DFT results

At the ωB97M-V/C-PCM//B3LYP-D4 level, HCl attack on an AlF2(H2O)-NHAl(OH)2(H2O) cluster representing AlN with Al–N bond rupture in aqueous medium (via initial addition of the incoming ligand to the metal, 1 M etchant as a preformed complex, 3 added explicit waters) (remark: this method missed its lab check; the metal has fewer neighbors than in many solids, so may react far more easily than its film; the metal may hold too few waters; ωB97M-V's barriers on metals are below measured ones; forms with a further bridge, which can be much lower, were left out) shows an effective activation Gibbs energy at 25 °C (maximum rise above the lowest preceding minimum, reactants included) of 69.1 kJ/mol and a log10 of the Eyring rate constant per bond (s⁻¹) at 25 °C and 1 M preassociated etchant of 0.7.
According to LC-ωPBE-D3(BJ)/SMD//B3LYP-D4, the aqueous cleavage of the Si-N bond of Si(OH)3-NHSi(NH2)3 (a cluster model of silicon nitride) by HF with H3O⁺ (3 further explicit waters, etchant at 1 mol/L, its parts already together, an alternative to the lowest path found, associative path) (remark: this method missed its lab check; ωB97M-V's Si-N barriers are far below those from measured etch rates) has an effective activation Gibbs energy at 25 °C (maximum rise above the lowest preceding minimum, reactants included) of 52.7 kJ/mol.
According to LC-ωPBE-D3(BJ)/SMD//B3LYP-D4, the aqueous cleavage of the Si-Ge bond of SiH2(GeH3)-GeH3 (a cluster model of SiGe) by HF (2 further explicit waters, etchant at 1 mol/L, associative path) (remark: this method missed its lab check; ωB97M-V's barriers for Ge and SiGe are far above those from measured etch rates) has an effective activation Gibbs energy at 25 °C (maximum rise above the lowest preceding minimum, reactants included) of 118.9 kJ/mol and a log10 of the Eyring rate constant per bond (s⁻¹) at 25 °C and 1 M etchant of -8.0.
According to ωB97M-V/SMD//B3LYP-D4, the aqueous cleavage of the Mo-O bond of MoO2(OH)-OMoO2OH (a cluster model of MoO3) by HF2⁻ (4 further explicit waters, etchant at 1 mol/L, an alternative to the lowest path found, a path on which the metal first binds the new group) (remark: this method missed its lab check; the metal has fewer neighbors than in many solids, so may react far more easily than its film; the metal may hold too few waters; ωB97M-V's barriers on metals are below measured ones; forms with a further bridge, which can be much lower, were left out) has an effective activation Gibbs energy at 25 °C (maximum rise above the lowest preceding minimum, reactants included) of 28.5 kJ/mol.
At the ωB97M-V/SMD//B3LYP-D4 level, the aqueous oxidation of the Ge-Si bond of GeH3-SiH3 (a cluster model of SiGe) by peracetic acid with HF (3 further explicit waters, etchant at 1 mol/L, its parts already together, one-step oxidation) (remark: this method missed its lab check; ωB97M-V's barriers for Ge and SiGe are far above those from measured etch rates) shows an effective activation Gibbs energy at 25 °C (maximum rise above the lowest preceding minimum, reactants included) of 120.3 kJ/mol and a log10 of the Eyring rate constant per bond (s⁻¹) at 25 °C and 1 M preassociated etchant of -8.3.
At the ωB97M-V/SMD//B3LYP-D4 level, HF attack on an In(OH)2(H2O)-NHIn(OH)2(H2O) cluster representing InN with In–N bond rupture in aqueous medium (explicit solvation by 3 further H2O, 1 mol dm⁻³ etchant, mechanism in which the metal first coordinates the new ligand) (remark: this method missed its lab check; the metal has fewer neighbors than in many solids, so may react far more easily than its film; the metal may hold too few waters; ωB97M-V's barriers on metals are below measured ones; forms with a further bridge, which can be much lower, were left out) shows an effective activation Gibbs energy at 25 °C (maximum rise above the lowest preceding minimum, reactants included) of 58.1 kJ/mol and a log10 of the Eyring rate constant per bond (s⁻¹) at 25 °C and 1 M etchant of 2.6.
According to r2SCAN-D4/SMD//B3LYP-D4, the oxidative attack of ClO⁻ on the Si–Si bond of the SiHF2–SiH3 cluster model of Si in water (microsolvated by 3 additional H2O, etchant at 1 M, multistep oxidative route, not the lowest identified) (remark: this method missed its lab check; rough, as a constrained structure stands in for a saddle; only the oxidant's O transfer was searched, and its Cl transfer may be much faster) has an effective activation Gibbs energy at 25 °C (maximum rise above the lowest preceding minimum, reactants included) of 48.0 kJ/mol.
According to LC-ωPBE-D3(BJ)/SMD//B3LYP-D4, Si-H bond scission in SiF3-H by HF2⁻ with NH4⁺ in water (microsolvated by 3 additional H2O, c(preassociated etchant) = 1 mol/L, associative path) (remark: this method missed its lab check; rough, as its top isn't a saddle) has an effective activation Gibbs energy at 25 °C (maximum rise above the lowest preceding minimum, reactants included) of 33.1 kJ/mol and a log10 of the Eyring rate constant per bond (s⁻¹) at 25 °C and 1 M preassociated etchant of 7.0.